Ge₃Sn₄ (space group P3̄m1) by DFT-PBEsol → heat of formation 0.11 eV per atom
Ta₃TiMn₈Ga₄ (space group Pm3̄m) by DFT-PBEsol → DOS within ~0.4 eV of EF 0.742 states/eV per atom, spin polarisation in the vicinity of the Fermi level -76.54 %, largest on-site spin moment 1.262 μ_B
L21 GdAg₂In by WC → DOS within ~0.2 eV of EF 0.415 states/eV per atom, average Fermi velocity 6.314 10⁵ m/s, spin polarisation in the vicinity of the Fermi level -25.82 %, largest on-site spin moment 6.997 μ_B
CrReO6 (space group P4/mmm) by LAK → DOS within ~0.2 eV of EF 0.305 states/eV per atom
magnesium orthogermanate (space group I4̄2d) by DFT-PBEsol (remark: doubtful) → hole effective mass mh* harmonically averaged over directions 3.146 m_0, Poisson's ratio (Hill) 0.277
Hg4Se3S (space group P-43m) by SevenNet-0 (machine-learned potential) → longitudinal sound velocity vl (polycrystalline) 2.689 km/s, polycrystalline transverse sound velocity 1.037 km/s, Debye temperature (elastic) 112.8 K
Y₃RuGa₃Ge₂ (space group P6̄2m) by PET-MAD-S 1.6 (machine-learned potential) → heat of formation -0.84 eV per atom
Fe₃Co₂ (space group P3̄m1), ε_biax = -4.5% in the (0001) plane, all other strains zero by DFT-PBEsol → computed band gap 0.00 eV